{"compound": "hydroxylated monoclinic HfO2(-111), with 2.3 terminal OH and 2.3 bridging OH per nm²", "system": "reaction (O)2Hf(NEtMe)2* + H2O → (O)2Hf(NEtMe)(OH)* + HNEtMe (co-reactant's ligand exchange; following O-H* + Hf(NEtMe)4 → O-Hf(NEtMe)3* + HNEtMe and then O-H* + O-Hf(NEtMe)3* → (O)2Hf(NEtMe)2* + HNEtMe; the grafted Hf is bonded to three O of the surface), 1.31 nm² cell", "method": "r2SCAN+rVV10", "length of the new Hf-O bond in the product [Å]": 2.22, "length of the new H-O bond in the product [Å]": 0.96}
{"compound": "α-cristobalite SiO2(101) with 4.9 single silanols per nm²", "system": "reaction O-H* + O-Hf(NEtMe)3* → (O)2Hf(NEtMe)2* + HNEtMe (later ligand exchange; following O-H* + Hf(NEtMe)4 → O-Hf(NEtMe)3* + HNEtMe; the grafted Hf is bonded to one O and one OH of the surface), 1.63 nm² cell", "method": "r2SCAN+rVV10", "length of the new Hf-O bond in the product [Å]": 1.97}
{"compound": "bare amorphous Al2O3", "system": "reaction Hf(MeCp)2Me(OMe) → Hf(MeCp)2(OMe)* + Me* (Hf(MeCp)2Me(OMe) = methoxo(methyl)bis(methylcyclopentadienyl)hafnium), 1.11 nm² cell", "method": "r2SCAN+rVV10", "remark": "one patch of a glass that a learned potential made", "length of the new Hf-O bond in the product [Å]": 2.02, "length of the new C-Al bond in the product [Å]": 1.99}
{"compound": "a-Ta2O5 with a surface OH coverage of 4.7 per nm²", "system": "reaction O-H* + Hf(NO3)4 → O-Hf(NO3)3* + HNO3, slab cell with a surface area of 1.27 nm²", "method": "r2SCAN+rVV10", "remark": "one patch of a glass that a learned potential made; the slab has a lower form", "length of the new Hf-O bond in the product [Å]": 1.85}
{"compound": "amorphous TiO2 with 4.1 OH per nm²", "system": "reaction HfI4 → HfI3* + I*, 1.46 nm² cell", "method": "r2SCAN+rVV10", "remark": "one patch of a glass that a learned potential made; other bonds change too", "length of the new Hf-O bond in the product [Å]": 2.05, "length of the new I-Ti bond in the product [Å]": 2.66}